{"compound": "TiWMoSi6", "space_group": "Fmm2", "method": "rev-vdW-DF2", "volume [Å³ per atom]": 13.8}
{"compound": "TiMoN2", "space_group": "C2/m", "system": "+1.6% biaxial strain in the (100) plane", "method": "PET-MAD-S 1.6 (machine-learned potential)", "volume [Å³ per atom]": 10.1}
{"compound": "Sn5ZnO6", "space_group": "Pmm2", "system": "+1% uniaxial strain along [010]", "method": "r2SCAN+D3(BJ)", "computed band gap [eV]": 0.31}
{"compound": "AgFeHf2O6", "space_group": "R3", "method": "PBE", "formation energy [eV per atom]": -2.24}
{"compound": "ScAs", "space_group": "P63/mmc", "system": "started as wurtzite", "measured": "ScAs (Fm-3m): formation enthalpy = -268 kJ/mol (298 K)", "method": "MACE-MPA-0 (machine-learned potential)", "formation energy [eV per atom]": -1.16}
{"compound": "InGaSe2", "space_group": "R3m", "method": "r2SCAN+D3(BJ)", "computed band gap [eV]": 0.91}
{"compound": "Cd2Zn6S7Se", "space_group": "P3m1", "system": "+0.8% biaxial strain in the (0001) plane", "method": "PBEsol", "energy relative to the unstrained cell [meV/atom]": 0.720}
{"compound": "VO2", "space_group": "I41/amd", "method": "PBE", "density of states within about 0.2 eV of the Fermi level [states/eV per atom]": 0.654, "spin polarisation near the Fermi level [%]": 99.86, "largest spin moment on one atom [μB]": 0.883}
{"compound": "RuAl2B6", "space_group": "R-3m", "method": "LDA", "remark": "doubtful: it includes the strain energy of another functional's geometry", "formation energy [eV per atom]": -0.06}
{"compound": "ZrWGeSi3", "space_group": "Amm2", "method": "PBEsol", "density of states within about 0.2 eV of the Fermi level [states/eV per atom]": 0.347}
{"compound": "SnSiC2", "space_group": "P3m1", "method": "PBE", "volume [Å³ per atom]": 13.4}
{"compound": "LuBiAl2O6", "space_group": "P4/mmm", "method": "MACE-MPA-0 (machine-learned potential)", "elastic constant C44 [GPa]": 128.9}
{"compound": "SiGe9", "space_group": "Imm2", "method": "PET-OMat-S (machine-learned potential)", "volume [Å³ per atom]": 23.5}
{"compound": "H2NbBiO6", "space_group": "R-3", "method": "PBE", "volume [Å³ per atom]": 9.9}
{"compound": "Rb3YV2O8", "space_group": "P-3m1", "method": "r2SCAN", "net magnetic moment [μB per atom]": 0.00}
{"compound": "ReSeTe", "space_group": "P-6m2", "method": "PBEsol", "density of states within about 0.2 eV of the Fermi level [states/eV per atom]": 0.963}